1. Si3Ta5 [Fmmm], point defect As_Si (9-fold site), substituted fraction x = 1/12: PBE (remark: doubtful: it includes the strain energy of another functional's geometry) substitution energy 1.1 eV
2. GeSb2Se2Te2 [R3m], point defect Cd_Sb (next to 6 Se), substituted fraction x = 1/8: rVV10 substitution energy -0.4 eV
3. AlInN4Sc2 [P2/m], point defect Ti_Sc (site 1 of 2), at a (001) biaxial strain of -0.5% (ordered structure's axes), site fraction 1/8: LDA substitution energy 0.9 eV
4. β-Ge3N4 [P63/m], Bi substituting for Ge, 1 in 12: vdW-DF-cx (remark: doubtful: it includes the strain energy of another functional's geometry) substitution energy 4.4 eV
5. Cr2MoSi6 [C222], point defect Ta_Mo, substituted fraction x = 1/4: vdW-DF-cx (remark: doubtful: it includes the strain energy of another functional's geometry) substitution energy 0.3 eV
6. GaMnNi [P63/mmc], point defect Cr_Mn, substituted fraction x = 1/12: PET-OMat-S (machine-learned potential) substitution energy 0.5 eV
7. AlIn2O6Sc [R3], point defect Cd_Al, substituted fraction x = 1/4: PBE substitution energy 6.9 eV
8. VMo3Te8 [Pm], P substituting for Te (site 4 of 8), 1 in 16: rVV10 substitution energy 0.3 eV
9. AgCuIn4 [I422], Pt substituting for Ag, 1 in 4: r2SCAN (remark: doubtful: it includes the strain energy of another functional's geometry) substitution energy -1.5 eV
10. A-type La2O3, point defect Cl_O (4-fold site), substituted fraction x = 1/18: rev-vdW-DF2 (remark: doubtful: it includes the strain energy of another functional's geometry) substitution energy 4.8 eV
11. Ba5Sn3 [Fmmm], point defect As_Sn (8-fold site), substituted fraction x = 1/12: PBEsol substitution energy -0.6 eV
12. β-NaS, point defect P_S, substituted fraction x = 1/16: LDA (remark: doubtful: it includes the strain energy of another functional's geometry) substitution energy 1.9 eV